monoclinic Ti3O5 (space group C2/m, No. 12), compare: mixture; RPBE; bandgap computed using the RPBE functional: 0.00 eV
monoclinic Mg3B4O9 (space group C2/c, No. 15), compare: mixture; RPBE; bandgap computed using the RPBE functional: 4.98 eV
LiFe5O8 (space group F-43m), compare: structure; RPBE; bandgap computed using the RPBE functional: 0.00 eV; vs experiment: Li0.5Fe2.5O4 (alloy, spinel): optical gap 2.4 eV (absorption edge, (111) epitaxial film on Al2O3 (0001))
cubic Ca2Si, compare: structure; RPBE; bandgap computed using the RPBE functional: 0.63 eV; vs experiment: Ca2Si (Pnma): band gap 0.9 eV (298 K, from conductivity slope or optical absorption edge, not stated which)
triclinic Na6Si2O8 (space group P1, No. 1), compare: mixture; RPBE; bandgap computed using the RPBE functional: 2.46 eV